Computed values

According to CHGNet 0.3.0 (machine-learned potential), CaSc<sub>2</sub>FeO<sub>6</sub> in R-3 has a bulk modulus B<sub>0</sub> of 88 GPa.
At the r²SCAN+D3(BJ) level, W<sub>2</sub>Re<sub>2</sub>Se<sub>5</sub>Te<sub>3</sub> in P3m1 (remark: doubtful: it includes the strain energy of another functional's geometry) shows an enthalpy of formation of -0.2 eV per atom.